First-principles data

Formula & Space group & System & Theory & Remark & Result \\
\hline
Ti2CoPdGe2 & Amm2 & iridium on the cobalt site (next to 4 Ge, 2 Pd and 6 Ti), 1 in 6 & SevenNet-l3i5 (machine-learned potential) & - & ΔE_sub -0.51 eV \\
ordered Ga2.5Al0.5NAs2 & Cm & germanium on the arsenic site (site 4 of 4), 1 in 12 & PBEsol & doubtful: it relaxed to a cell whose proportions differ from the given one's by over 8% & DOS near EF (about ±0.4 eV) 0.107 states/eV per atom \\
CaLa2Zn(110) surface & P4mm & 7.7 Å film & PET-MAD-S 1.6 (machine-learned potential) & - & γ_surf 0.71 J/m² \\
MnRu2As & Fm-3m & neutral interstitial hydrogen, 32-atom cell, from the pure elements & PET-OMat-S (machine-learned potential) & - & E_form 1.07 eV \\
VAu3 & Pmmn & tungsten on the vanadium site, 1 in 8 & LDA & doubtful: it includes the strain energy of another functional's geometry & ΔE_sub 1.58 eV \\
In3Ga4P2As5 & Cm & - & MACE-MPA-0 (machine-learned potential) & - & average volume per atom 25.4 Å³/atom \\
La3Au2Ag3 & P-62m & neutral Au-on-Ag antisite, 24-atom cell, from the pure elements & HSE06 & doubtful: it includes the strain energy of another functional's geometry & E_form -0.84 eV \\
Ba2Ag3In6 & P31m & - & r2SCAN & - & a 8.677 angstrom; c 4.696 angstrom \\